First-principles data

At the r2SCAN meta-GGA level, CaBiGaO5 (space group No. 15) shows an average Bader volume of Ca of 12.7 Å^3, an average Bader volume of Bi of 12.3 Å^3, an average Bader volume of Ga of 9.0 Å^3 and an average Bader volume of O of 15.1 Å^3.
According to r²SCAN shifted to the HSE06 gap, CsRbMoO4 (space group No. 11) has a 589 nm index of refraction with vibration direction nearly normal to (001) of 1.76, an index of refraction at 589 nm along a principal axis tilted 8° from a of 1.79 and a refractive index n_b at 589 nm of 1.79.